Formula & Case & Method & Remark & Effective piezoelectric coefficient d33,f of a clamped film along c [pm/V] \\
\hline
wurtzite-structure Zn$_{0.67}$Mg$_{0.33}$O with 12.5% cation-site occupancy by yttrium and 6.25% charge-compensating metal-site vacancies & stress-free, one quasi-random Zn23Mg16Y6O48 cell, single domain & DFT-LDA & the same calculation in r2SCAN+rVV10 missed its lab check & 10.59 \\
wurtzite-structure Al$_{0.75}$Sc$_{0.25}$N with 12.5% cation-site occupancy by titanium and 4.17% charge-compensating metal-site vacancies & stress-free, one quasi-random Al28Sc12Ti6N48 cell, single domain & r2SCAN+rVV10 & this method missed its lab check; functionals disagree widely & 24.05 \\